Simulation summary

According to r²SCAN, HfCaN2O8 (space group P-3) has a Voigt–Reuss–Hill shear modulus of 41.01 GPa, a Hill Young's modulus EH of 102.6 GPa, an elastic constant C11 of 130.7 GPa, an elastic constant C12 of 27.92 GPa and an elastic constant C13 of 46.63 GPa.
At the MACE-MPA-0 (machine-learned potential) level, CuNa5O2Te (space group P4/mmm) shows a Voigt–Reuss–Hill shear modulus of 15.97 GPa, a Hill Young's modulus EH of 41.17 GPa, an elastic constant C11 of 63.96 GPa, an elastic constant C12 of 14.96 GPa, an elastic constant C13 of 20.24 GPa and an elastic constant C33 of 53.94 GPa.